First-principles data

| Crystal | System | Method | Remark | Result |
|---|---|---|---|---|
| a-SiCN:H (39 at.% H, Si₃₆N₂₂C₂₈H₅₄) | one CO2 molecule, in the limiting constriction of one cell, whose centre lies 2.18 Å from the nearest atom of the undistorted network, shortest contact 2.37 Å for O···H | PBE0-D3(BJ) on r2SCAN+rVV10 geometries | not checked against measurements; the glass is a bond-switching model; for the intact gas, which may also react with the glass; the top is approximate, as no saddle converged | barrier to permeation (highest point of the easiest path through the glass, relative to the free gas) -0.06 eV; barrier to diffusion (highest point of the easiest path through the glass, relative to the lowest site) 0.35 eV |
| densified non-crystalline SiO₂ | one HF molecule, diffusion bottleneck of a single cell, in an Si6O6 ring, centered 1.8 Å from the closest atom of the guest-free glass, closest contact d(H–O) = 1.38 Å | r2SCAN on r2SCAN+rVV10 geometries | not checked against measurements; the glass is a bond-switching model | barrier to permeation (highest point of the easiest path through the glass, relative to the free gas) 1.18 eV; barrier to diffusion (highest point of the easiest path through the glass, relative to the lowest site) 1.48 eV |
| a-HfAl₂O₅ | one He atom, at one cell's limiting aperture, a ring window of 4 Al, 2 Hf and 6 O atoms, centered 1.55 Å from the closest atom of the undeformed glass, nearest contact He–O 2.06 Å | PBE0-D3(BJ) on r2SCAN+rVV10 geometries | not checked against measurements; a learned potential made the glass | barrier to permeation (highest point of the easiest path through the glass, relative to the free gas) 1.08 eV; barrier to diffusion (highest point of the easiest path through the glass, relative to the lowest site) 0.74 eV |
| amorphous SiOCN with 11% H (modelled as Si40O40N18C10H14) | one N2 molecule | PBE0-D3(BJ) on r2SCAN+rVV10 geometries | not checked against measurements; the glass is a bond-switching model; for the intact gas, which may also react with the glass | barrier to permeation (highest point of the easiest path through the glass, relative to the free gas, median over 5 cells) 0.83 eV; barrier to diffusion (highest point of the easiest path through the glass, relative to the lowest site, median over 5 cells) 1.15 eV |
| organosilicate glass (SiCOH) with two methyl groups to three Si (modelled as Si27C18O45H54) | one CO2 molecule | r2SCAN on r2SCAN+rVV10 geometries | not checked against measurements; the glass is a bond-switching model; in some cells one of the path's saddles is unconfirmed, so the barrier may be too low, or a lower path may be missing, or what the saddle joins is unconfirmed, or the top is approximate, as no saddle converged | barrier to permeation (highest point of the easiest path through the glass, relative to the free gas, median over 5 cells) 0.26 eV; barrier to diffusion (highest point of the easiest path through the glass, relative to the lowest site, median over 5 cells) 0.36 eV |
| H-free amorphous silicon oxycarbide with 9 at.% C (Si₄₂C₁₀O₆₄ model) | one Ne atom | PBE0-D3(BJ) on r2SCAN+rVV10 geometries | not checked against measurements; the glass is a bond-switching model; in some cells the top is approximate, as no saddle converged | barrier to permeation (highest point of the easiest path through the glass, relative to the free gas, median over 5 cells) 0.25 eV; barrier to diffusion (highest point of the easiest path through the glass, relative to the lowest site, median over 5 cells) 0.34 eV |
| amorphous SiOₓ with x = 1.5 (modelled as Si44O66) | one H2O molecule, at one cell's bottleneck, in a ring of 10 Si and 9 O atoms, centred 2.52 Å from the nearest atom of the undisturbed glass, closest contact H to O 1.76 Å | PBE0-D3(BJ) on r2SCAN+rVV10 geometries | not checked against measurements; the glass is a bond-switching model | barrier to permeation (highest point of the easiest path through the glass, relative to the free gas) -0.14 eV; barrier to diffusion (highest point of the easiest path through the glass, relative to the lowest site) 0.40 eV |
| amorphous Al3O3N | one Ar atom, at one cell's bottleneck, in a ring of 6 Al, 1 N and 5 O atoms, centred 1.33 Å from the nearest atom of the undisturbed glass, closest contact Ar to O 2.58 Å | r2SCAN on r2SCAN+rVV10 geometries | not checked against measurements; a learned potential made the glass; bonds of the glass change; a lower path may be missing | barrier to permeation (highest point of the easiest path through the glass, relative to the free gas) 6.22 eV; barrier to diffusion (highest point of the easiest path through the glass, relative to the lowest site) 3.64 eV |
| hydrogenated amorphous silicon nitride (SiN:H) with 20% H (modelled as Si44N62H26) | one NH3 molecule, at one cell's bottleneck, in a ring of 6 Si and 6 N atoms, centred 2.03 Å from the nearest atom of the undisturbed glass, closest contact H to N 1.49 Å | r2SCAN on r2SCAN+rVV10 geometries | not checked against measurements; the glass is a bond-switching model; for the intact gas, which may also react with the glass; a lower path may be missing | barrier to permeation (highest point of the easiest path through the glass, relative to the free gas) 2.07 eV; barrier to diffusion (highest point of the easiest path through the glass, relative to the lowest site) 2.58 eV |
| CH₂-bridged OSG (SiCOH) with CH₂ at 25% of the bridging sites (modeled as Si₃₂C₁₆O₄₈H₃₂) | one Kr atom, migration bottleneck in a single cell, within a ring of 12 Si, 3 C and 9 O, nearest atom of the unperturbed glass 1.58 Å from the center, Kr–H the shortest contact at 2.45 Å | r2SCAN on r2SCAN+rVV10 geometries | not checked against measurements; the glass is a bond-switching model | barrier to permeation (highest point of the easiest path through the glass, relative to the free gas) 0.75 eV; barrier to diffusion (highest point of the easiest path through the glass, relative to the lowest site) 0.85 eV |
| organosilicate glass (SiCOH) with one methyl group to three Si (modelled as Si30C10O55H30) | one H2O molecule, at one cell's bottleneck, centred 1.13 Å from the nearest atom of the undisturbed glass, closest contact H to O 1.84 Å | rev-vdW-DF2 on r2SCAN+rVV10 geometries | not checked against measurements; the glass is a bond-switching model | barrier to permeation (highest point of the easiest path through the glass, relative to the free gas) 0.16 eV; barrier to diffusion (highest point of the easiest path through the glass, relative to the lowest site) 0.57 eV |
| a-SiBCN (8 at.% H, Si₂₈B₂₄N₅₄C₈H₁₀ supercell) | one Ar atom, at the diffusion bottleneck of one supercell, ring containing 5 Si, 4 B, 1 C and 8 N, centred 1.71 Å from the nearest atom of the undistorted network, closest approach Ar···H 1.91 Å | r2SCAN+rVV10 | not checked against measurements; the glass is a bond-switching model | barrier to permeation (highest point of the easiest path through the glass, relative to the free gas) 0.67 eV; barrier to diffusion (highest point of the easiest path through the glass, relative to the lowest site) 0.98 eV; zero-point correction to the barrier to permeation 0.02 eV |
| phosphosilicate glass with one P to eight Si (modelled as Si32P4O74) | one NH3 molecule, at one cell's bottleneck, in a ring of 7 Si and 7 O atoms, centred 2.44 Å from the nearest atom of the undisturbed glass, closest contact H to O 2.03 Å | r2SCAN on r2SCAN+rVV10 geometries | not checked against measurements; the glass is a bond-switching model | barrier to permeation (highest point of the easiest path through the glass, relative to the free gas) 0.37 eV; barrier to diffusion (highest point of the easiest path through the glass, relative to the lowest site) 0.93 eV |
| a-Si₂N₂O | one Kr atom, one cell's bottleneck, ring atoms: 5 Si + 4 N + 1 O, center to nearest atom of undisturbed glass: 2.04 Å, shortest contact: Kr–Si 2.46 Å | r2SCAN on r2SCAN+rVV10 geometries | not checked against measurements; a learned potential made the glass | barrier to permeation (highest point of the easiest path through the glass, relative to the free gas) 6.95 eV; barrier to diffusion (highest point of the easiest path through the glass, relative to the lowest site) 5.61 eV |
| hydrogenated amorphous silicon, with 10% H (modelled as H12Si108) | one CO2 molecule, at one cell's bottleneck, in a ring of 16 Si atoms, centred 1.52 Å from the nearest atom of the undisturbed glass, closest contact C to H 1.97 Å | r2SCAN on r2SCAN+rVV10 geometries | not checked against measurements; a learned potential made the glass; for the intact gas, which may also react with the glass | barrier to permeation (highest point of the easiest path through the glass, relative to the free gas) 1.79 eV; barrier to diffusion (highest point of the easiest path through the glass, relative to the lowest site) 1.36 eV |
| a-Ta₂O₅ | one H2 molecule | rev-vdW-DF2 on r2SCAN+rVV10 geometries | not checked against measurements; a learned potential made the glass; in some cells a lower path may be missing, or the top is approximate, as no saddle converged | barrier to permeation (highest point of the easiest path through the glass, relative to the free gas, median over 5 cells) 1.22 eV; barrier to diffusion (highest point of the easiest path through the glass, relative to the lowest site, median over 5 cells) 1.28 eV |
| a-Si₃N₄ | one Kr atom, at the bottleneck found in one amorphous cell, encircled by 5 Si and 5 N atoms, centered 1.85 Å from the closest unperturbed network atom, Kr and Si making the closest contact at 2.23 Å | rev-vdW-DF2 on r2SCAN+rVV10 geometries | not checked against measurements; a learned potential made the glass; bonds of the glass change; a lower path may be missing | barrier to permeation (highest point of the easiest path through the glass, relative to the free gas) 10.33 eV; barrier to diffusion (highest point of the easiest path through the glass, relative to the lowest site) 6.83 eV |
| amorphous C₉₆H₅₄ (a-C:H, [H] = 36 at.%) | one HCl molecule, single-cell bottleneck, center-to-nearest-atom distance 1.69 Å in the pristine glass, closest gas–glass approach 2.07 Å between H and H | r2SCAN+rVV10 | not checked against measurements; the glass is a bond-switching model; for the intact gas, which may also react with the glass | barrier to permeation (highest point of the easiest path through the glass, relative to the free gas) 1.84 eV; barrier to diffusion (highest point of the easiest path through the glass, relative to the lowest site) 2.46 eV; zero-point correction to the barrier to permeation 0.07 eV |
| a-Si₄O₅N₂ | one CO molecule, at one cell's limiting aperture, a ring window of 7 Si, 3 N and 4 O atoms, centered 2.12 Å from the closest atom of the undeformed glass, nearest contact C–O 2.42 Å | PBE0-D3(BJ) on r2SCAN+rVV10 geometries | not checked against measurements; a learned potential made the glass; for the intact gas, which may also react with the glass | barrier to permeation (highest point of the easiest path through the glass, relative to the free gas) 2.04 eV; barrier to diffusion (highest point of the easiest path through the glass, relative to the lowest site) 2.18 eV |
| amorphous silicon oxyfluoride (SiOF) whose F atomic fraction is 7% (represented by Si₃₆F₈O₆₈) | one Kr atom, diffusion bottleneck of a single cell, in an Si8O8 ring, centered 2.41 Å from the closest atom of the guest-free glass, closest contact d(Kr–O) = 2.83 Å | PBE0-D3(BJ) on r2SCAN+rVV10 geometries | not checked against measurements; the glass is a bond-switching model | barrier to permeation (highest point of the easiest path through the glass, relative to the free gas) 0.79 eV; barrier to diffusion (highest point of the easiest path through the glass, relative to the lowest site) 1.08 eV |
| a-HfSiO₄ | one N2 molecule, at one cell's limiting aperture, a ring window of 4 Hf, 2 Si and 6 O atoms, centered 1.96 Å from the closest atom of the undeformed glass, nearest contact N–O 2.51 Å | rev-vdW-DF2 on r2SCAN+rVV10 geometries | not checked against measurements; a learned potential made the glass | barrier to permeation (highest point of the easiest path through the glass, relative to the free gas) 1.36 eV; barrier to diffusion (highest point of the easiest path through the glass, relative to the lowest site) 1.75 eV |
| a-HfO₂ | one Ar atom, diffusion bottleneck of a single cell, in an Hf5O5 ring, centered 1.59 Å from the closest atom of the guest-free glass, closest contact d(Ar–O) = 2.48 Å | r2SCAN+rVV10 | not checked against measurements; a learned potential made the glass; bonds of the glass change; a lower path may be missing | barrier to permeation (highest point of the easiest path through the glass, relative to the free gas) 5.35 eV; barrier to diffusion (highest point of the easiest path through the glass, relative to the lowest site) 3.22 eV; zero-point correction to the barrier to permeation 0.03 eV |
| Si₂₂C₂₂O₃₃H₆₆ supercell representing low-k OSG (SiCOH) with one terminal methyl per Si | one Xe atom, in the limiting constriction of one cell, whose centre lies 1.77 Å from the nearest atom of the undistorted network, shortest contact 2.82 Å for Xe···H | rev-vdW-DF2 on r2SCAN+rVV10 geometries | not checked against measurements; the glass is a bond-switching model | barrier to permeation (highest point of the easiest path through the glass, relative to the free gas) 0.32 eV; barrier to diffusion (highest point of the easiest path through the glass, relative to the lowest site) 0.49 eV |
| a-SiCN:H (21 at.% H, Si₄₆N₃₂C₂₆H₂₈) | one CO molecule, migration bottleneck in a single cell, within a ring of 11 Si, 7 C and 4 N, nearest atom of the unperturbed glass 1.87 Å from the center, O–H the shortest contact at 2.07 Å | rev-vdW-DF2 on r2SCAN+rVV10 geometries | not checked against measurements; the glass is a bond-switching model; for the intact gas, which may also react with the glass | barrier to permeation (highest point of the easiest path through the glass, relative to the free gas) 0.58 eV |